Within r2SCAN+rVV10, In3GaN3As in P3m1 (remark: doubtful: it includes the strain energy of another functional's geometry) is found to have an enthalpy of formation of -0.02 eV atom⁻¹.